Calculated properties

| Formula | Symmetry | Case | Functional | Remark | ΔE_sub [eV] |
|---|---|---|---|---|---|
| HfZrSnSe6 | P3m1 | As on the Se site (AsSe) (site 1 of 6), 1 of 24 replaced | r2SCAN | doubtful: it includes the strain energy of another functional's geometry | 1.76 |
| ZrSnS2Se2 | P3m1 | As on the S site (AsS) (next to 3 Sn), 1 of 8 replaced | PET-OMat-S+D3(BJ) (machine-learned potential) | - | 1.67 |
| GeSi2N4 | Pm | B on the Si site (BSi) (site 1 of 4), 1 of 8 replaced | PBEsol | - | 2.76 |
| ZrSeF2 | P4/mmm | Sb on the Zr site (SbZr), 1 of 8 replaced | r2SCAN | - | 6.78 |
| ordered Mg0.5Zn0.5Al2O4 | P1 | Sn on the Al site (SnAl) (site 4 of 4), 1 of 8 replaced | PBE | - | 4.62 |
| SnBiSbTe4 | R3m | Zn substituting for Bi, 1 in 4 | PET-OMat-S (machine-learned potential) | doubtful: it includes the strain energy of another functional's geometry | 0.11 |
| CdSbS2Br | C2/m | Bi on the Cd site (BiCd) (next to 4 Br and 2 S), 1 of 6 replaced | r2SCAN | - | 1.76 |
| TaWO4 | Cmmm | Cl on the O site (ClO) (next to 2 Ta and 1 W), 1 of 16 replaced | r2SCAN | - | 4.42 |
| bromargyrite (AgBr) | - | Se on the Br site (SeBr), 1 of 16 replaced | PBEsol | - | 1.01 |
| ordered Ge0.5SiSn0.5C | P3m1 | Ga on the Ge site (GaGe), 1 of 9 replaced | PBE | doubtful | 0.01 |
| Heusler ScCu2In | - | Al on the In site (AlIn), 1 of 8 replaced | PBE | doubtful | -0.41 |
| HfZr2S2Se2Te2 | C2 | Ti on the Zr site (TiZr) (site 1 of 2), 1 of 6 replaced | r2SCAN+D3(BJ) | - | 0.97 |
| LiBaP | P31m | Ge substituting for P (next to 3 Ba and 6 Li), 1 in 9 | MACE-MPA-0 (machine-learned potential) | - | 1.29 |
| tausonite (SrTiO3) | - | N on the O site (NO), 1 of 24 replaced | SevenNet-l3i5 (machine-learned potential) | - | 4.86 |
| SiGe5C6 | P31m | P on the C site (PC) (site 2 of 3), 1 of 18 replaced | r2SCAN+rVV10 | doubtful: it includes the strain energy of another functional's geometry | 2.52 |
| ordered MoS0.25Te1.75 | P3m1 | Sb on the Mo site (SbMo) (site 2 of 4), 1 of 12 replaced | rev-vdW-DF2 | doubtful | 2.66 |
| Ge3C | P-3m1 | Sb on the Ge site (SbGe) (next to 4 Ge), 1 of 24 replaced | LDA | doubtful: it includes the strain energy of another functional's geometry | 1.49 |
| ilmenite-type MnSnO3 | - | Nb on the Sn site (NbSn), 1 of 8 replaced | PBE | doubtful | -2.55 |
| Te-I | - | substitutional I dopant (ITe), 1 of 27 replaced | PBE+D4 | doubtful: it includes the strain energy of another functional's geometry | -0.14 |
| ordered Sn0.5Si0.5O2 | Cmmm | F on the O site (FO) (4-fold site), 1 of 16 replaced | PBE+D3 | doubtful: it includes the strain energy of another functional's geometry | -0.42 |
| beta-Si3N4 | P63/m | Sb substituting for Si, 1 in 12 | MS2 | doubtful: it includes the strain energy of another functional's geometry | 6.75 |
| 2H-MoS2 | P63/mmc | Fe substituting for Mo, 1 in 8 | MACE-MPA-0+D3(BJ) (machine-learned potential) | - | 2.36 |
| ordered AlAs0.875Sb0.125 | C2 | Zn on the Al site (ZnAl) (site 2 of 4), 1 of 16 replaced | PET-OMat-S (machine-learned potential) | - | 0.79 |
| Ru8CuAl7 | I4/mmm | Zn substituting for Al (site 2 of 3), 1 in 14 | r2SCAN | - | 1.80 |
| ordered Mg0.25Zn0.75O | P3m1 | Ag on the Mg site (AgMg), 1 of 4 replaced | PET-OMat-S (machine-learned potential) | - | 6.07 |
| Al2S3 | Cc | I on the S site (IS) (site 3 of 3), 1 of 18 replaced | PBE+D3 | doubtful: it includes the strain energy of another functional's geometry | 2.40 |
| zinc blende Si0.5Ge0.5 | - | Sn on the Ge site (SnGe), 1 of 16 replaced | r2SCAN | doubtful: it includes the strain energy of another functional's geometry | 0.49 |
| CsLiTeO4 | I-4 | Mo on the Te site (MoTe), 1 of 4 replaced | PBE | doubtful | -5.33 |
| TiSiC2 | P6_3mc | N on the C site (NC) (next to 1 Si and 3 Ti), 1 of 16 replaced | MACE-MPA-0 (machine-learned potential) | - | -3.10 |
| GaVC2 | P3m1 | Hg on the Ga site (Hg_{Ga}) (4-fold site), 1 of 8 replaced | r2SCAN | - | 2.71 |
| GaAlO3 | R3 | Si on the Al site (SiAl) (site 2 of 2), 1 of 8 replaced | MACE-MPA-0+D3(BJ) (machine-learned potential) | - | 1.12 |
| ordered Sn0.2Si0.8C | P3m1 | N on the C site (NC) (site 4 of 5), 1 of 15 replaced | PBEsol | doubtful: it includes the strain energy of another functional's geometry | -0.30 |